First-principles data

SrLaMnSbO6 in Pc by r2SCAN+U → net moment 0.00 μB per atom
MgS in F-43m by r2SCAN+rVV10 → net moment 0.00 μB per atom
MgAlGeN3 in I-42d by r²SCAN → net moment 0.00 μB per atom
Y3Se2S in Immm by r²SCAN → net moment 0.00 μB per atom
FeOsO4 in P21212 by r2SCAN+U → net moment 0.00 μB per atom
Al3TiO6 in R32 by r²SCAN → net moment 0.00 μB per atom
Li2Mn2GeO5 in Pnma by r²SCAN → net moment 0.00 μB per atom
Mn2PdPt in Cmmm by r²SCAN → net moment 0.00 μB per atom
Li2Pd(OH)6 in P-3 by r2SCAN+rVV10 → net moment 0.00 μB per atom
CdFe2Te4 in I-4 by HSE06 → net moment 0.00 μB per atom
Lu2Ta3ReRu9Sn5 in I-4m2 by r²SCAN → net moment 0.00 μB per atom
SrMn2PtTe6 in P-3m1 by r²SCAN → net moment 0.00 μB per atom
CdIn2SnBi4 in I-42m by r2SCAN+rVV10 → net moment 0.00 μB per atom
ScMnC2 in Amm2 by r²SCAN (remark: the magnetic order is undecided) → net moment 0.00 μB per atom
Ni2BeAlAs in P3m1 by r²SCAN → net moment 0.00 μB per atom
MgZrN2 in Pmmn by r²SCAN → net moment 0.00 μB per atom